LAK ΔSCF on r2SCAN geometries gives a Zn atom (neighbours O at 1.93, 1.95, 1.98 and 2.00 Å; nearest metal Ga at 2.72 Å) in amorphous InGaZnO4 of low density (5.53 g/cm³) (defect-free, quenched sample 7) (remark: not checked against measurements; a learned potential made the glass) a Zn 2p core-level shift (CLS) from the mean Zn binding energy in the pristine film of 0.02 eV.